Simulation summary

crystal, symmetry, method, G-modulus [GPa], Young's modulus (Y) [GPa]
Ag2 B1 Ga1 O4, I4̄, DFT (r2SCAN), 34, 94
niobium iron antimonide half-Heusler, -, r2SCAN+rVV10, 91, 235
Fe6 Lu1 Sn6, P6/mmm, DFT (r2SCAN), 65, 161
Au1 Gd1, Cmcm, DFT (r2SCAN), 24, 65
Cu1 Rh3, I4/mmm, DFT (r2SCAN), 112, 291
Cd3 Mg1 S4, P4̄3m, DFT (r2SCAN), 18, 49
Cd1 S4 Zn3, P4̄3m, r2SCAN+rVV10, 28, 75
Ga1 In3 O6, R3, r2SCAN+rVV10, 76, 200